First-principles data

crystal & system & method & remark & result \\
\hline
reaction Mo((CH3)3CN)2Cl2* → Mo((CH3)3CN)Cl2* + (CH3)3CN* on Mo(110) precovered with 14.3 Zn per nm² & 1.75 nm² of surface per periodic cell & harmonic transition-state theory on r²SCAN+rVV10//rev-vdW-DF2 & the same calculation in rev-vdW-DF2 missed its lab check on clean surfaces' barriers; the barrier may be far too high, as the top wasn't joined to the reactant; no saddle, as the path falls straight to the products; may be too fast, as any rise to the separated fragments isn't counted & log10 of the reaction probability per gas-surface collision at 300 °C 0.0 \\
conversion of adsorbed CH3CH2I to adsorbed CH3CHI plus adsorbed hydrogen on Ru(0001) covered beforehand by 0.6 p-cymene per nm² & 1.59 nm² cell, cymene: p-cymene & harmonic transition-state theory on rev-vdW-DF2 & this method missed its lab check on clean surfaces' barriers; any barrier to entering the layer is left out; only an estimate, as no saddle converged; further bonds break past the saddle & common logarithm of the reaction probability per surface collision from the gas phase at 300 °C, layer blocking not included -3.2 \\